First-principles data

compound & space group & case & functional & remark & result \\
\hline
amorphous InGaZnO4 of low density (4.75 g/cm³) & - & O atom (bonded to 3 In; 3.32 Å from the defect) at an O vacancy (charge 0; the missing O was bonded to 2 In and 1 Ga; nearest metals Ga at 1.9 Å, In at 1.9 Å, In at 2.4 Å, Zn at 3.3 Å and Zn at 3.4 Å) & HSE06 on r2SCAN geometries & such values missed their lab check; a learned potential made the glass; the structure isn't a minimum in HSE06 & ¹⁷O QCC (C_Q) 5.48 MHz \\
amorphous HfO2 surface at a coverage of 6.7 OH per nm² & - & S atom (bonded to 2 H, and to Hf of the surface) of intact adsorbed H2S, surface coverage 0.84 nm⁻² & r2SCAN ΔSCF on r2SCAN+rVV10 geometries & not checked against measurements; one small patch, and a learned potential made the glass & S 2p3/2 chemical shift referenced to the sulfur atom bonded to 2 H in the free H2S molecule -1.40 eV; S 2p3/2 binding-energy shift excluding final-state relaxation, relative to S coordinated to 2 H in gaseous H2S 0.42 eV; screening contribution to the S 2p3/2 binding energy shift with respect to S bound to 2 H atoms in gaseous H2S -1.82 eV \\
α-quartz SiO2 & P3221 & nearest-neighbor Mg_Si–Sn_Si pair, total magnetic moment 2 μB for q = +2 and 1 μB for q = +1, metastable configuration at q = +1 & HSE06 & it has rearranged away from the named sites; the same atoms are lower as another defect & ΔQ in the one-dimensional configuration coordinate diagram (+2/+1) 2.81 amu^½ Å; peak atomic displacement for the +2/+1 charge-state pair 0.22 Å \\
6-atom Nb nucleus on a Cu(111) substrate & - & lowest-energy geometry found, no chemical reaction with the support & PBEsol & the same calculation in r2SCAN+rVV10 missed its lab check; a larger cell may hold a lower, longer shape & energy released per atom when isolated adatoms aggregate into the cluster (positive if exothermic) 2.30 eV; single-atom removal energy, referenced to an isolated adatom on the surface 2.74 eV; E_form per atom (vs. bulk metal) 1.46 eV; reaction energy for dissociation into adsorbed fragments of 4 and 2 atoms 2.14 eV; reaction energy for dissociation into adsorbed fragments of 3 and 3 atoms 2.44 eV \\